Calculated properties

tetragonal Ga2AlP2Sb (I-4m2, tetragonal)
functional: PET-OMAD-S (machine-learned potential)
remark: without LO-TO splitting
highest optical phonon frequency at Γ: 408 cm-1

C49 ZrSi2, uniaxial strain ∥ [100]: +1.5%
functional: MS-B86bl
average DOS within approximately ±0.2 eV of the Fermi level: 0.246 states/eV per atom
strain energy: 2.270 meV atom⁻¹
tension-positive uniaxial stress: 2.933 GPa